Calculated properties

Calculations on InAl4N2As3 (R3m) with HSE yield a calculated electronic band gap of 0.00 eV.
Calculations on Cd2HgS3 (P63mc) with HSE yield a calculated electronic band gap of 1.41 eV.
With HSE, we obtain for Ag4NiAu (P4/mmm) (on the lattice of Rh4NiAu) a calculated electronic band gap of 0.00 eV.
With LDA, we obtain for manganese silicide (Pm-3m, No. 221) a calculated electronic band gap of 0.00 eV. Experiment gives MnSi (P213) a band gap of 0 eV (a metal, no gap).